- intermetallic SrPt<sub>2</sub>Al<sub>3</sub> (C2/m, No. 12): r²SCAN volume-specific absorption cross-section σ<sub>abs</sub>/V of a small sphere in H₂O (400–700 nm) 31 μm²/μm³, volume-specific absorption cross-section σ<sub>abs</sub>/V of a small sphere in H₂O (700–1350 nm) 3.7 μm²/μm³
- intermetallic Sc<sub>4</sub>HfPd<sub>5</sub> (P4/mmm, No. 123): r²SCAN resistivity–mean free path product along the worst axis 11.2 ×10⁻¹⁶ Ω m²
- intermetallic Sr<sub>2</sub>AuGa<sub>2</sub> (C2/m, No. 12): r²SCAN g(E<sub>F</sub>) 0.53 per eV per atom
- ordered Hf<sub>0.5</sub>Ti<sub>0.5</sub>O<sub>2</sub> (Cmmm, No. 65): r²SCAN spin-orbit-corrected cohesive energy E<sub>coh</sub> 7.17 eV per atom
- intermetallic ScCo<sub>2</sub>Zn<sub>4</sub> (I4/mmm, No. 139): r²SCAN closest Co–Co contact distance 2.41 Å, closest Zn–Zn contact distance 2.47 Å, d<sub>NN</sub>(Sc–Zn) 2.73 Å
- Ag<sub>2</sub>Cd<sub>3</sub>(P<sub>2</sub>O<sub>7</sub>)<sub>2</sub> (P-1, No. 2): r²SCAN energy separation ΔE to the next valence band 0.12 eV
- lanthanum cobalt aluminum carbide (LaCo<sub>2</sub>AlC) (Cmcm, No. 63): r²SCAN main component V<sub>zz</sub> of the EFG tensor at La -10.3 ×10²¹ V/m², EFG asymmetry (La) 0.07, La quadrupolar coupling magnitude 51.4 MHz, highest nuclear quadrupole resonance frequency of lanthanum 11.0 MHz, main component V<sub>zz</sub> of the EFG tensor at Co -3.05 ×10²¹ V/m², EFG asymmetry (Co) 0.82
- ScSeBr (Pmmn, No. 59): r2SCAN+rVV10 shifted to the HSE06 gap long-wavelength index of refraction 2.41, ε<sub>∞</sub> 5.81, n at 589 nm 2.62, long-wavelength refractive-index anisotropy 0.255, Δn at 589 nm 0.404, direct-transition absorption onset at α = 1 × 10⁴ cm⁻¹ 2.81 eV
- intermetallic Mg<sub>3</sub>Ir<sub>3</sub>CuGa<sub>2</sub> (P-62m, No. 189): r²SCAN formation enthalpy -0.38 eV per atom
- FeTeSe (P2/m): r²SCAN elastic stiffness C46 8.2 GPa
- lanthanum rhodium iridium boride (LaRhIr<sub>2</sub>B<sub>2</sub>) (Cmmm, No. 65): r²SCAN PDOS(E<sub>F</sub>) of lanthanum 5d orbitals per eV per atom of La 0.20, PDOS(E<sub>F</sub>) of lanthanum 4f orbitals per eV per atom of La 0.061, PDOS(E<sub>F</sub>) of rhodium 4d orbitals per eV per atom of Rh 0.41, PDOS(E<sub>F</sub>) of iridium 5d orbitals per eV per atom of Ir 0.43, PDOS(E<sub>F</sub>) of boron 2p orbitals per eV per atom of B 0.19
- intermetallic Ca<sub>2</sub>AuZn<sub>6</sub> (P-3m1, No. 164): r²SCAN resistivity–mean free path product along the worst axis 14.4 ×10⁻¹⁶ Ω m²
- intermetallic Co<sub>6</sub>NiRh (P-6m2, No. 187): r²SCAN resistivity–mean free path product along the worst axis 10.9 ×10⁻¹⁶ Ω m², spin polarization P of the electric current 56 %
- intermetallic Ba<sub>2</sub>Ga<sub>3</sub>Al<sub>4</sub>Sn (P-4m2, No. 115), 119Sn Mössbauer spectroscopy: r²SCAN δ(Sn) relative to CaSnO<sub>3</sub> or SnO<sub>2</sub> 2.09 mm/s, quadrupolar splitting for Sn 1.20 mm/s, main component V<sub>zz</sub> of the EFG tensor at Sn -14.4 ×10²¹ V/m², EFG asymmetry (Sn) 0.00
- LaCo3Sn2 (P63/mmc): r²SCAN reflectance (λ = 450 nm) 44 %, reflectance (λ = 550 nm) 48 %, reflectance (λ = 633 nm) 49 %, reflectance (λ = 650 nm) 52 %
- intermetallic MgMnNiRh (F-43m, No. 216): r²SCAN formation enthalpy -0.34 eV per atom
- Y2CuAg (P4/mmm): r²SCAN main component V<sub>zz</sub> of the EFG tensor at Ag 0.36 ×10²¹ V/m², EFG asymmetry (Ag) 0.00
- intermetallic Ba<sub>3</sub>Rh<sub>4</sub>Sn<sub>4</sub> (I-43m, No. 217): r²SCAN elastic stiffness C11 121 GPa, elastic stiffness C12 54.2 GPa, elastic stiffness C44 33.9 GPa
- intermetallic PdAuGa<sub>2</sub> (P2<sub>1</sub>/m, No. 11): r²SCAN formation enthalpy -0.34 eV per atom
- AlGeSe<sub>3</sub> (P-31m, No. 162): r2SCAN+rVV10 Ge quadrupolar coupling magnitude 37.7 MHz, highest nuclear quadrupole resonance frequency of germanium 6.28 MHz, main component V<sub>zz</sub> of the EFG tensor at Se 27.3 ×10²¹ V/m², EFG asymmetry (Se) 0.25
- barium silver bismuth oxide (Ba<sub>2</sub>AgBiO<sub>6</sub>) (C2/m, No. 12): r²SCAN bulk modulus divided by modulus of rigidity 2.92, compressional wave velocity 3.96 km/s, transverse sound velocity 1.92 km/s, mean acoustic wave velocity 2.16 km/s, T<sub>Debye</sub> 256 K, κ<sub>ph</sub>,min 0.69 W/m·K
- intermetallic Nb<sub>4</sub>MoRu<sub>3</sub> (Pmmm, No. 47): r²SCAN mean interband ε″ (800–2500 nm) 46
- barium rhodium phosphide (BaRh<sub>2</sub>P<sub>4</sub>) (I4/mmm, No. 139): r²SCAN PDOS(E<sub>F</sub>) of barium 5d orbitals per eV per atom of Ba 0.32, PDOS(E<sub>F</sub>) of rhodium 4d orbitals per eV per atom of Rh 0.73, PDOS(E<sub>F</sub>) of phosphorus 3p orbitals per eV per atom of P 0.25
- CoF2 (P42/mnm): r2SCAN+U E_above_hull 0.0 meV per atom, volumetric mass density 4.59 g/cm^3; vs observed: density = 4.43 g/cm³
- zircon-type EuCrO<sub>4</sub>: r²SCAN number of 5d electrons per europium atom in filled states 1.0, centre of gravity of the occupied Eu 5d states with respect to the Fermi energy -5.12 eV, number of 4f electrons per europium atom in filled states 6.5, centre of gravity of the occupied Eu 4f states with respect to the Fermi energy -0.49 eV, number of 3d electrons per chromium atom in filled states 3.9, centre of gravity of the occupied Cr 3d states with respect to the Fermi energy -5.93 eV
- Pt3Cu3Al2 (Pmmm): r²SCAN volume-specific absorption cross-section σ<sub>abs</sub>/V of a small sphere in H₂O (400–700 nm) 18 μm²/μm³, volume-specific absorption cross-section σ<sub>abs</sub>/V of a small sphere in H₂O (700–1350 nm) 4.2 μm²/μm³
- Zr2Te (C2/m): r²SCAN mean interband ε″ (800–2500 nm) 33
- intermetallic ZrTaNi<sub>6</sub> (P-6m2, No. 187): r²SCAN mean interband ε″ (800–2500 nm) 29
- barium nickel cobalt oxide (BaNiCo<sub>3</sub>O<sub>8</sub>) (R-3m, No. 166): r2SCAN+U theoretical E<sub>gap</sub> 0.18 eV
- intermetallic Ho<sub>5</sub>NiPb<sub>3</sub> (P6<sub>3</sub>/mcm, No. 193): r²SCAN d<sub>NN</sub>(Ho–Ni) 2.71 Å, d<sub>NN</sub>(Ho–Pb) 3.15 Å
- barium yttrium gold germanide (BaYAu<sub>2</sub>Ge<sub>2</sub>) (P-3m1, No. 164): r²SCAN g(E<sub>F</sub>) 0.61 per eV per atom
- LaAg<sub>2</sub>GeSi (I4mm, No. 107): r²SCAN d<sub>NN</sub>(Ge–Si) 2.40 Å, d<sub>NN</sub>(Ag–Si) 2.59 Å, d<sub>NN</sub>(La–Ge) 3.27 Å